formula; system; method; remark; local magnetic moment on the Ta atom in charge state +2, within its PAW sphere [Bohr magnetons]; local magnetic moment on the Ta atom in charge state +1, within its PAW sphere [Bohr magnetons]; local magnetic moment on the Ta atom in charge state 0, within its PAW sphere [Bohr magnetons]
rhombohedral perovskite LaAlO3; Ta_i center; r²SCAN; "the spin is unsure; a lower state may be missing; this charge state isn't settled"; 0.55; 1.05; 0.52